DFT results

Formula  Symmetry  System  Theory  Remark  Bulk resistivity at room temperature [μΩ-cm]
Au-Cu compound AuCu$_5$  P4/mmm, No. 123  -  DFT-PBEsol  -  2.6
HfRhNiZn  I-4m2  -  DFT (r2SCAN)  -  12.0
ordered W$_{0.5}$Mo$_{0.5}$  P4$_2$/mmc, No. 131  -  DFT-PBEsol  -  17.8
V$_2$NbCN$_2$  Imm2, No. 44  -  DFT-PBEsol  -  27.2
SrCuSb  P-6m2  -  DFT (r2SCAN)  doubtful  65.5
SrPdRhGe2  I-4m2  -  DFT-PBEsol  -  29.2
palladium aluminum germanide (Pd$_5$AlGe)  P4/mmm, No. 123  on the lattice of Pd5SnGe  DFT-PBEsol  -  14.1
hafnium niobium silicide (HfNbSi)  Ima2, No. 46  -  DFT-PBEsol  -  28.8
lanthanum platinum palladium silicide (LaPt$_2$PdSi$_2$)  P-3m1, No. 164  -  DFT-PBEsol  -  17.6
Y4In2O  I4/mmm  -  DFT-PBEsol  doubtful  104.2
Ta3Ru  P4/mmm  -  DFT (r2SCAN)  -  8.1
calcium magnesium platinum germanide (CaMgPtGe$_2$)  I-4m2, No. 119  -  DFT (r2SCAN)  -  14.8